Simulation summary

alpha-alumina (R-3c, #167), Ge_Al–La_Al pair, minimum-energy configuration at every charge state by DFT-HSE06 (remark: not checked against measurements) => relaxation volume in charge state +1 with the Fermi level at the valence band maximum 19.1 Å³, relaxation volume of the defect with charge +1, electron chemical potential at the CBM 27.3 Å³, dΔE_f/dε for (001) in-plane biaxial strain (positive in tension), q = +1, ε_F = 0 at the VBM -555 meV/%, linear coefficient of E_f(ε) for uniaxial stress in the [100] direction, ε > 0 in tension, charge state +1, ε_F at the VBM -195 meV/%
HfO2 (hafnium oxide) (Pca2_1, #29), Al_Hf–Ta_Hf pair, minimum-energy configuration at every charge state by DFT-r2SCAN (remark: not checked against measurements) => relaxation volume in charge state +1 with the Fermi level at the valence band maximum -5.9 Å³, relaxation volume of the defect with charge +1, electron chemical potential at the CBM -4.1 Å³
wurtzite GaN (P63mc), Os on Ga's site, in its lowest form at each charge by DD-r2SCAN (remark: not checked against measurements) => V_rel (q = 0) 4.1 Å³, strain derivative of the formation energy in charge state 0 under tensile biaxial strain in the (001) plane -141 meV/%, dE_f/dε for uniaxial stress ∥ [100] (ε > 0 in tension, q = 0, min. over orientations) -67 meV/%, strain sensitivity of the defect formation energy under [100] uniaxial tensile stress, signed maximum over orientations (q = 0) -9 meV/%
4H-SiC (P63mc), P on C's site next to vanadium (V, which isn't a vacancy) on Si's site, in its lowest form at each charge by DFT-r2SCAN (remark: not checked against measurements) => V_rel (q = 0) 15.1 Å³, strain derivative of the formation energy in charge state 0 under tensile biaxial strain in the (001) plane -490 meV/%, ∂E_form/∂ε for [100] uniaxial loading with free lateral relaxation, tensile strain positive, charge 0 -196 meV/%